DFT results

## tetragonal WK$_2$Cl$_4$Br$_2$ in I4/m, $\mathrm{Cu_{i}}^{×}$ defect, 36-atom cell, chemical potentials of the pure elements
r2SCAN meta-GGA results
remark: doubtful: two programs disagree under PBEsol
E$_{form}$: -2.43 eV

## monoclinic Sn$_2$Ni$_3$CuSb in Cm
GGA-PBEsol results
electronic DOS in a window of about ±0.4 eV centered on the Fermi energy: 0.465 states/eV per atom

## monoclinic Pt$_2$SnVSe$_8$ in C2/m, two-dimensional structure, layer count 2
BEEF-vdW results
magnetic moment per atom: 0.08 Bohr magnetons per atom

## monoclinic Au$_6$Pd$_2$Cr in C2/m
GGA-PBEsol results
remark: not the ground state
electronic DOS in a window of about ±0.2 eV centered on the Fermi energy: 0.495 states/eV per atom
spin polarization around the Fermi energy: 30.49 %
largest on-site spin moment: 3.438 Bohr magnetons

## trigonal Co$_3$Fe(10$\bar{1}$0) surface in P$\bar{3}$m1, d$_{slab}$ = 8.5 Å
GGA-PBEsol results
remark: doubtful
average nearest-neighbor distance ⟨d$_{NN}$⟩: 2.394 Å
slab thickness between the outermost nuclei: 7.144 Å
minimum distance between any two atoms: 2.331 Å

## tetragonal AlPt$_2$ in I4/mmm, $\mathrm{O_{i}}^{×}$ defect, cell size N$_{atoms}$ = 27
rMS-RPBEl results
electronic DOS in a window of about ±0.4 eV centered on the Fermi energy: 0.351 states/eV per atom

## HfGa2-type Al$_2$Ti, $\mathrm{Au_{Al}}$ defect (next to 8 Al and 4 Ti), substitution level 1/16
GGA-PBEsol results
electronic DOS in a window of about ±0.4 eV centered on the Fermi energy: 0.472 states/eV per atom

## La12Y3In in P4/mmm, neutral La vacancy (site 4 of 5), 32-atom cell
HSE06 hybrid DFT results
electronic DOS in a window of about ±0.4 eV centered on the Fermi energy: 1.127 states/eV per atom